Simulation summary

When the (100) surface of ZnGeO3 in Pnma (5.1 Å film) is calculated with hybrid DFT (HSE06), the electron affinity χ is 4.17 eV.

We ran HISS on a two-dimensional crystal of CuC3NH4I in P-1, no. 2 (number of layers: 2) and found that its electron affinity χ is 3.10 eV.

We ran DFT-LDA on a two-dimensional crystal of SnS in Cmc21, no. 36 (number of layers: 3) and found that its electron affinity χ is 3.71 eV. In experiments on SnS (Pnma), the electron affinity is 3.65 eV (single crystal, 300 K, XPS and IPES).

When the (100) surface of Na2LiPSe4 in I-4, no. 82 (film thickness 10.7 Å) is calculated with HISS, the electron affinity χ is 3.48 eV.

We ran HISS on the (10-11) surface of A-type Y2O3 in P-3m1 (11.1 Å film) and found that its electron affinity χ is 1.21 eV. Experimentally, Y2O3 (Ia-3) has an electron affinity of 1.84 eV.

When a sheet of Y2GeCl2 in R-3m (2 layers) is calculated with HSE06+D3, the electron affinity χ is 3.90 eV.

When the (010) surface of BaScCuTe3 in P21/m, no. 11 (film thickness 8.5 Å) is calculated with DFT (PBEsol), the electron affinity χ is 3.47 eV.

When the (100) surface of Rb4GaI5 in I4, no. 79 (film thickness 22.5 Å) is calculated with WC, the electron affinity χ is 1.68 eV.